Calculated properties

Crystal  Case  Theory  Remark  Lower limit of log10(uptake rate on oxidized Co / uptake rate on SiO2) at 250 °C  Lower limit of log10(uptake rate on oxidized Co / uptake rate on SiO2) at 400 °C  Lower limit of log10(uptake rate on oxidized Co / uptake rate on SiO2) at 550 °C  Upper end of the estimated range of log10 of the oxidized Co to SiO2 uptake rate ratio at 250 °C  Upper end of the estimated range of log10 of the oxidized Co to SiO2 uptake rate ratio at 400 °C  Upper end of the estimated range of log10 of the oxidized Co to SiO2 uptake rate ratio at 550 °C
wurtzite CoO(0001) with 5.7 bridging OH per nm² (a model of cobalt's native oxide) versus amorphous SiO2 with 4.1 OH per nm²  initial uptake of MoCl5 after the inhibitor butanethiol (100 Pa; a full layer wherever it stays), gas-phase precursor at a pressure of 10 Pa  transition-state theory on r2SCAN+rVV10 (no better than guessing on published processes)  this method missed its lab check on sticking probabilities; first steps on ideal surfaces, not a film's selectivity; one patch of a glass that a learned potential made; the limits are for a further step that takes 1 s or no time; the slab has a lower form; this approach missed its lab check on selectivity; uptake on SiO2 may be too low; uptake on oxidised Co is rough  -17.4  -13.5  -12.5  -14.3  -11.1  -9.0